Calculated properties

compound; symmetry; system; theory; electron affinity χ [eV]
ZnVP₂O₇; P2₁/c; (010) surface plane, outermost layer Zn, subsurface V, from the bulk band edges; HSE06; 1.4
MgGa2SiN4; I-42m; (110) surface, ending in N over 2 Ga, from the bulk band edges; HSE06; 2.8
CeY₃S₆; P2₁/m; (301̄) surface plane, outermost layer S, subsurface 2 S, from the bulk band edges; r2SCAN; 4.9
Ca₃WO₆; R3̄; (011̄2) surface plane, outermost layer CaO₂, subsurface Ca, from the bulk band edges; HSE06; 0.8
Cu₂CdSiTe₂S₂; C2; (110) surface plane, outermost layer half a layer of Te, subsurface Cu, from the bulk band edges; HSE06; 4.2
Sr₂Zr₇O₁₆; R3̄; (0001) surface plane, outermost layer 3 O, subsurface 3 Zr, from the bulk band edges; r2SCAN; 2.2
BiScSe₃; P2₁/m; (001) surface plane, outermost layer Se, subsurface Bi, from the bulk band edges; r²SCAN+rVV10; 4.5
Ba₃AlO₄F; Pnma; (010) surface plane, outermost layer Ba, subsurface O, from the bulk band edges; r2SCAN; -1.4